[r²SCAN+rVV10] WKO2N (No. 99): D_calc = 6.78 g/cm3, cohesive energy = 5.72 eV/atom
[r2SCAN meta-GGA] potassium gold selenide KAuSe (No. 51): D_calc = 5.86 g/cm3, cohesive energy = 3.10 eV/atom
[r2SCAN meta-GGA] intermetallic ZrPt2Zn (No. 225): D_calc = 13.70 g/cm3, decomposition energy (negative if stable) = 79 meV/atom, cohesive energy = 5.53 eV/atom, total DOS at the Fermi energy = 0.46 per eV per atom
[r2SCAN meta-GGA] C15 LuRh2 (Fd-3m): D_calc = 12.41 g/cm3, decomposition energy (negative if stable) = -55 meV/atom, cohesive energy = 5.86 eV/atom, total DOS at the Fermi energy = 0.51 per eV per atom
[r²SCAN+rVV10] Hf2SnTe2 (R-3m): D_calc = 8.70 g/cm3, decomposition energy (negative if stable) = 95 meV/atom, cohesive energy = 5.04 eV/atom, total DOS at the Fermi energy = 0.25 per eV per atom
[r2SCAN meta-GGA] strontium calcium lanthanum hydride SrCaLaH7 (No. 156): D_calc = 3.38 g/cm3, decomposition energy (negative if stable) = 38 meV/atom, cohesive energy = 3.06 eV/atom
[r2SCAN meta-GGA] intermetallic LiAg (No. 62): D_calc = 5.90 g/cm3, decomposition energy (negative if stable) = -10 meV/atom, cohesive energy = 2.39 eV/atom, total DOS at the Fermi energy = 0.30 per eV per atom [experimental value: LiAg (CsCl type, Pm-3m): density 5.99 g/cm³]
[r²SCAN+rVV10] intermetallic LiBi2 (No. 225): D_calc = 8.76 g/cm3, decomposition energy (negative if stable) = 68 meV/atom, cohesive energy = 2.45 eV/atom, total DOS at the Fermi energy = 0.39 per eV per atom
[vdW-DF-cx] silver gold bromide AgAuBr2 (No. 12): D_calc = 7.18 g/cm3, decomposition energy (negative if stable) = 67 meV/atom
[r2SCAN meta-GGA] lanthanum palladium boride LaPd6B2 (No. 191): D_calc = 8.87 g/cm3, decomposition energy (negative if stable) = 2 meV/atom, cohesive energy = 5.09 eV/atom, total DOS at the Fermi energy = 0.25 per eV per atom
[r2SCAN meta-GGA] vanadium ruthenium carbide VRu3C (No. 221): D_calc = 9.62 g/cm3, decomposition energy (negative if stable) = 301 meV/atom, cohesive energy = 6.18 eV/atom, total DOS at the Fermi energy = 0.85 per eV per atom
[r2SCAN meta-GGA] strontium gold gallium silicide SrAu2GaSi (No. 129): D_calc = 9.09 g/cm3, decomposition energy (negative if stable) = 64 meV/atom, cohesive energy = 3.75 eV/atom, total DOS at the Fermi energy = 0.39 per eV per atom
[r2SCAN meta-GGA] intermetallic TiFeCoAl (No. 129): D_calc = 6.58 g/cm3, decomposition energy (negative if stable) = -10 meV/atom, cohesive energy = 4.88 eV/atom, total DOS at the Fermi energy = 0.07 per eV per atom
[DFT (PBEsol)] Na2(NO2)(NO3) (C2): D_calc = 2.16 g/cm3
[r2SCAN meta-GGA] rock-salt YbS (No. 225): D_calc = 7.97 g/cm3, decomposition energy (negative if stable) = -503 meV/atom, cohesive energy = 4.96 eV/atom, total DOS at the Fermi energy = 0.54 per eV per atom [experimental value: density 7.38 g/cm³, cohesive energy 199.4 kcal/mol, or 4.323 eV per atom (mass spectrometry)]
[r²SCAN+rVV10] RbBiSF2 (C2/m): D_calc = 5.46 g/cm3, cohesive energy = 3.65 eV/atom
[r2SCAN meta-GGA] ordered K0.5Li1.5Hg (No. 191): D_calc = 5.23 g/cm3, cohesive energy = 1.32 eV/atom, total DOS at the Fermi energy = 0.493 per eV per atom
[r2SCAN meta-GGA] magnesium thorium nitride MgThN2 (No. 156): D_calc = 7.26 g/cm3, cohesive energy = 5.67 eV/atom
[r2SCAN meta-GGA] nickel vanadium sulfide NiV3S6 (No. 2): D_calc = 4.01 g/cm3, decomposition energy (negative if stable) = 36 meV/atom, cohesive energy = 4.65 eV/atom, total DOS at the Fermi energy = 0.42 per eV per atom
[r²SCAN+rVV10] Zr2PCl2 (No. 166): D_calc = 4.42 g/cm3, decomposition energy (negative if stable) = 8 meV/atom, cohesive energy = 5.47 eV/atom, total DOS at the Fermi energy = 0.27 per eV per atom
[r2SCAN meta-GGA] RbPbCO3Cl (No. 187): D_calc = 4.49 g/cm3, decomposition energy (negative if stable) = 37 meV/atom, cohesive energy = 4.67 eV/atom
[r2SCAN meta-GGA] Na2WO4 (Fd-3m): D_calc = 5.20 g/cm3, decomposition energy (negative if stable) = -78 meV/atom, cohesive energy = 5.41 eV/atom
[r2SCAN meta-GGA] Tc3Zr3Si2B (No. 189): D_calc = 7.69 g/cm3, cohesive energy = 6.52 eV/atom, total DOS at the Fermi energy = 0.555 per eV per atom
[DFT (PBE)] Lu2Sc2NH4 (P-3m1): D_calc = 6.82 g/cm3, decomposition energy (negative if stable) = 48 meV/atom, cohesive energy = 4.26 eV/atom, total DOS at the Fermi energy = 0.18 per eV per atom
[r²SCAN+D4] Hf2NbS6H (No. 8): D_calc = 5.25 g/cm3, decomposition energy (negative if stable) = 136 meV/atom
[r²SCAN+rVV10] LiSn2Se3 (C2/c): D_calc = 5.61 g/cm3, decomposition energy (negative if stable) = 27 meV/atom, cohesive energy = 3.46 eV/atom, total DOS at the Fermi energy = 0.34 per eV per atom
[r2SCAN meta-GGA] sodium mercury germanide Na2HgGe (No. 63): D_calc = 5.23 g/cm3, total DOS at the Fermi energy = 0.08 per eV per atom
[r2SCAN meta-GGA] intermetallic Ba3MgGa5 (No. 155): D_calc = 4.78 g/cm3, cohesive energy = 2.90 eV/atom
[r²SCAN+U] Na5CrP2O8F2 (No. 147): D_calc = 3.07 g/cm3, decomposition energy (negative if stable) = -11 meV/atom
[r²SCAN+rVV10] KHgBi (R3m): D_calc = 6.60 g/cm3, decomposition energy (negative if stable) = 51 meV/atom, cohesive energy = 1.71 eV/atom, total DOS at the Fermi energy = 0.05 per eV per atom
[r²SCAN+rVV10] sodium tin arsenide Na2SnAs2 (No. 122): D_calc = 3.94 g/cm3, cohesive energy = 2.80 eV/atom
[rev-vdW-DF2] thallium iridium iodide TlIrI6 (No. 148): D_calc = 6.67 g/cm3, total DOS at the Fermi energy = 1.324 per eV per atom